Simulation summary

r2SCAN predicts that PbGe₂Cl₆ [C2/m] (remark: doubtful: two programs disagree under PBEsol) has a unit cell dimension c of 6.586 angstrom.
r2SCAN predicts that ordered Si₀.₅Ge₀.₅ [P4̄m2] (+3% strain applied along the [100] axis) has a unit cell dimension c of 10.96 angstrom, a density of 3.849 g/cm³, a nearest-neighbor distance averaged over all atoms of 2.402 angstrom, a shortest Ge–neighbor distance in the first coordination shell of 2.403 angstrom, a first-shell Ge bond distance (max.) of 2.462 angstrom and an average transverse strain of -0.557 %.
r2SCAN predicts that Ti₄Pt₄In₂BiSb [I4̄] (+1.5% strain applied along the [110] axis) has a unit cell dimension c of 12.41 angstrom, a density of 10.47 g/cm³, a nearest-neighbor distance averaged over all atoms of 2.663 angstrom, a shortest Sb–neighbor distance in the first coordination shell of 2.660 angstrom, a first-shell Sb bond distance (max.) of 2.669 angstrom and an average transverse strain of -0.473 %.
r2SCAN gives TiV₂MoO₆ [R3] (under biaxial strain of +1.2% in the (112̄0) plane) (remark: doubtful) a unit cell dimension c of 14.47 angstrom, a density of 5.394 g/cm³, a nearest-neighbor distance averaged over all atoms of 1.984 angstrom, a shortest Ti–neighbor distance in the first coordination shell of 1.923 angstrom, a first-shell Ti bond distance (max.) of 2.084 angstrom and an ε⊥ (normal to the (112̄0) plane) of -1.405 %.